CsCl-type IrAl(110) exposed to 4.0 chlorine atoms per nm², deposited randomly, post-deposition annealed (mean of 2 realizations, slab cross-section 101 Å²) was studied in r²SCAN + Boltzmann transport (remark: this method missed its lab check on pure metals; a wider cell would probably scatter more), where its diffuseness 1 - p of electron scattering (share of drift momentum lost, 0 if specular) equals 0.425, its added resistivity times thickness per surface of a thick film (averaged over current directions) equals 18.48 μΩ cm nm, its added resistivity times thickness per surface of a thick film (current along [001]) equals 11.87 μΩ cm nm and its added resistivity times thickness per surface of a thick film (current along [1-10]) equals 24.86 μΩ cm nm.